First-principles data

Calculations on hexagonal W2GeC (#194) with HSE03 yield a volume per atom of 13.2 Å^3/atom. With GGA-PBEsol, we obtain for Sc2SbSe (P4/mmm) an elastic constant C13 of 22.04 GPa, an elastic constant C33 of 196.2 GPa, an elastic constant C44 of 30.27 GPa, a Drude plasma energy ħω_p averaged over directions of 4.218 eV, a ħω_p,ab of 4.128 eV and an ω_p ∥ c of 4.394 eV. With r2SCAN+D3(BJ)-ATM+SOC, we obtain for rhombohedral Ag3Cs3Sb2 (#166) a ΔH_f of -0.42 eV atom⁻¹. With r²SCAN, we obtain for monoclinic ordered Si0.5Ge0.25Sn0.25 (#8) an average bond length from Sn to its 4 closest atoms of 2.575 Å. With HSE, we obtain for triclinic MgRbAsBrCl5 (#1) a volume per atom of 31.1 Å^3/atom. Calculations on SnGeO4 (P21212) with AM05 yield a calculated smallest direct gap of 1.587 eV. Calculations on monoclinic Ge5C3 (#8) (-1% equibiaxial strain in (001)) with optB88-vdW yield a density of states within about 0.2 eV of the Fermi energy of 0.119 states/eV per atom. With r2SCAN+D4, we obtain for monoclinic GaAlS2Te (#9) (remark: doubtful) a direction-averaged hole mass m_h (harmonic mean) of 1.728 m0. With LAK, we obtain for CrNi4 (I4/m) a density of states within about 0.4 eV of the Fermi energy of 1.261 states/eV per atom. With r²SCAN, we obtain for Au5Ni (P4/mmm) an elastic constant C33 of 176.8 GPa, an elastic constant C44 of 39.06 GPa, a VRH Poisson's ratio of 0.418, a longitudinal wave velocity of the polycrystalline aggregate of 3.346 km s⁻¹, a shear sound speed (polycrystalline) of 1.253 km s⁻¹ and a θ_D from the mean sound velocity of 166.9 K. Calculations on hexagonal Nb4B2SnSb (#187) with rSCAN (remark: doubtful: it includes the strain energy of another functional's geometry) yield a ΔH_f of -0.50 eV atom⁻¹. Calculations on BeAg2SnO4 (I-4) with r²SCAN yield a calculated VBM–CBM gap of 0.34 eV. Calculations on InGa5P5Sb (P3m1) (on the lattice of InGa5As5Sb) with PET-OMat-S (machine-learned potential) (remark: without LO-TO splitting) yield a top zone-centre optical mode of 316 cm⁻¹. With OFR2, we obtain for orthorhombic Ni5Nb (#65) a calculated VBM–CBM gap of 0.00 eV. With HSE, we obtain for cubic CuRhIrSi (#216) a calculated VBM–CBM gap of 0.00 eV. With r²SCAN, we obtain for tetragonal Ir3Ti2Li (#123) (remark: without LO-TO splitting) a top zone-centre optical mode of 544 cm⁻¹. Calculations on NbOs3 (Pm-3m) with GGA-PBEsol (remark: without LO-TO splitting) yield a top zone-centre optical mode of 200 cm⁻¹. Calculations on ilmenite-type ZnGeO3 (-2.4% equibiaxial strain in (0001)) with DSH yield a calculated VBM–CBM gap of 6.14 eV. Calculations on CsCl-type CoSi (Pm-3m) (+1% uniaxial strain along [001]) with MS0 yield a density of states within about 0.2 eV of the Fermi energy of 0.127 states/eV per atom, a spin polarization near the Fermi level of 42.29 %, a largest local magnetic moment (spin contribution) of 0.964 Bohr magnetons, an E(ε) − E(0) of 0.830 meV/atom and a uniaxial tensile stress (negative in compression) of 2.438 GPa. With GGA-PBEsol, we obtain for full-Heusler InNi2Sc a density of states within about 0.2 eV of the Fermi energy of 0.604 states/eV per atom and an average Fermi velocity of 4.940 10⁵ m/s. Calculations on cubic AuBC4N4 (#215) with OFR2 (remark: doubtful) yield an effective mass of electrons of 2.35 m0. Calculations on Li2Au2SnPbO4 (C2) with HISS+SOC yield a calculated VBM–CBM gap of 1.84 eV. With HSE, we obtain for cubic Ba4O3 (#215) (+2.4% equibiaxial strain in (111)) a volume per atom of 32.4 Å^3/atom. Calculations on rhombohedral Mg4BeSSe4 (#160) with PET-OMat-S (machine-learned potential) yield a volume per atom of 24.2 Å^3/atom.